Calculated properties

compound & case & method & remark & result \\
\hline
free-standing (011) slab of polar orthorhombic (Pca21) HfO2 with 8 cation layers & polar axis along c, 2 H2O adsorbed on each surface and 1 H⁺ transferred from the positive to the negative surface per 37 Å² cell & r2SCAN+rVV10 & not checked against measurements & deviation of the cation interplanar spacing d_1,2 from its bulk value (planes indexed from the surface with positive polarization charge) -5.3 %; deviation of the cation interplanar spacing d_2,3 from its bulk value (planes indexed from the surface with positive polarization charge) 2.8 %; deviation of the cation interplanar spacing d_3,4 from its bulk value (planes indexed from the surface with positive polarization charge) -0.8 %; deviation of the cation interplanar spacing d_4,5 from its bulk value (planes indexed from the surface with positive polarization charge) 0.4 %; deviation of the cation interplanar spacing d_5,6 from its bulk value (planes indexed from the surface with positive polarization charge) -0.3 %; deviation of the cation interplanar spacing d_6,7 from its bulk value (planes indexed from the surface with positive polarization charge) 1.0 % \\
free-standing (001) slab of polar orthorhombic (Pca21) Hf0.5Zr0.5O2 with 6 cation layers & polar axis c, Hf and Zr in alternate planes, with 2 × (O added as a peroxide) on each face per 26 Å² cell, faces named by its polarization as cut & r2SCAN+rVV10 & not checked against measurements; the film left that phase as it relaxed, and what it became depends on the search & deviation of the cation interplanar spacing d_1,2 from its bulk value (planes indexed from the surface with positive polarization charge) 3.5 %; deviation of the cation interplanar spacing d_2,3 from its bulk value (planes indexed from the surface with positive polarization charge) 4.4 %; deviation of the cation interplanar spacing d_3,4 from its bulk value (planes indexed from the surface with positive polarization charge) 4.2 %; deviation of the cation interplanar spacing d_4,5 from its bulk value (planes indexed from the surface with positive polarization charge) 4.4 %; deviation of the cation interplanar spacing d_5,6 from its bulk value (planes indexed from the surface with positive polarization charge) 3.9 % \\
free-standing (111) slab of polar orthorhombic (Pca21) ZrO2 with 6 cation layers & uncapped clean surfaces, c-axis polar & r2SCAN+rVV10 & this method missed its lab check & deviation of the cation interplanar spacing d_1,2 from its bulk value (planes indexed from the surface with positive polarization charge) -0.6 %; deviation of the cation interplanar spacing d_2,3 from its bulk value (planes indexed from the surface with positive polarization charge) 0.8 %; deviation of the cation interplanar spacing d_3,4 from its bulk value (planes indexed from the surface with positive polarization charge) 0.7 %; deviation of the cation interplanar spacing d_4,5 from its bulk value (planes indexed from the surface with positive polarization charge) 0.5 %; deviation of the cation interplanar spacing d_5,6 from its bulk value (planes indexed from the surface with positive polarization charge) 0.1 % \\